Calculated properties

[r2SCAN+rVV10] Ir1 La1 Sr2 [Amm2, orthorhombic]: interband part of Im ε(ω) at a photon energy of 0.5 eV = 67, interband part of Im ε(ω) at a photon energy of 0.75 eV = 45, interband part of Im ε(ω) at a photon energy of 1 eV = 25, interband part of Im ε(ω) at a photon energy of 1.25 eV = 19, interband part of Im ε(ω) at a photon energy of 1.5 eV = 16, interband part of Im ε(ω) at a photon energy of 2 eV = 15
[r2SCAN] Au7 Ba2 Pd1 [P-4m2, tetragonal]: interband part of Im ε(ω) at a photon energy of 3 eV = 9.2, interband part of Im ε(ω) at a photon energy of 5 eV = 6.0